r²SCAN gives SrCrAtO6 (P312) a DOS effective mass md* of the conduction band of 1.6 m_e, an effective density of states at the conduction band edge at room temperature of 4.9e+19 cm⁻³, a separation between the lowest conduction band and the next one of the same spin of 0.24 eV, an effective hole mass of 4.2 m_e, a density-of-states mass md* for holes of 9.6 m_e and an effective density of states for holes at room temperature of 7.5e+20 cm⁻³. HSE06 predicts that CaRh2O4 (Pnma) has a calculated energy band gap of 2.75 eV. r²SCAN gives Zn2Al7 (P-31m) an absorptive part of the interband relative permittivity at 0.5 eV of 67, an absorptive part of the interband relative permittivity at 0.75 eV of 78, an absorptive part of the interband relative permittivity at 1 eV of 47, an absorptive part of the interband relative permittivity at 1.25 eV of 27, an absorptive part of the interband relative permittivity at 1.5 eV of 25 and an absorptive part of the interband relative permittivity at 2 eV of 30. r2SCAN+rVV10 predicts that monoclinic Cl6 Cs2 Rb3 Tl1 (C2/m, no. 12) has an average Bader volume per Cs atom of 38.7 Å^3, an average Bader volume per Rb atom of 29.0 Å^3, an average Bader volume per Tl atom of 35.0 Å^3 and an average Bader volume per Cl atom of 38.6 Å^3.